Calculated properties

We ran a mean-field microkinetic model on rev-vdW-DF2 (worse than guessing on published processes) on thermal ALD of CoSi2 on Si-terminated CoSi2(111) from CoCp(CO)2, then SiH3Cl (doses: 10 Pa for 2 s then 100 Pa for 10 s, with 5 s purges) (remark: this model missed its lab check; growth from the precursor alone may be false; the model has no sink for the precursor's carbon, so any that stays limits growth; some by-products' volatility is assumed; no growth of CoSi2, with solid C favoured; that may be false, as this functional puts deposition too far uphill; not yet steady) and found that its net growth per cycle (GPC) of Co at 100 °C is 0.00 atoms/nm² and its net growth per cycle (GPC) of Si at 100 °C is 0.00 atoms/nm².